Cd1 Te2 Zn1 (Pmn2_1) / SevenNet-0 (machine-learned potential) / excess enthalpy over a mechanical mixture of P42/mnm ZnTe and P42/mnm CdTe: 12.04 meV per atom